Simulation summary

[r²SCAN] LaAl4Si3 in No. 2: net spin moment = 0.0 μB/atom
[r²SCAN] Li3ScNi2 in No. 143: volume per atom = 16 Å^3/atom